Calculated properties

[TASK] an O vacancy with added F near the interface of SiO2 on Si0.75Ge0.25(001) strained to Si, 5.6 Å into the amorphous SiO2 from interface 1 (remark: one site in one model; the same calculation in HSE06 missed its lab check): (+1/0) charge transition level above the VBM of Si0.75Ge0.25 = 0.71 eV, (0/-1) charge transition level above the VBM of Si0.75Ge0.25 = 0.64 eV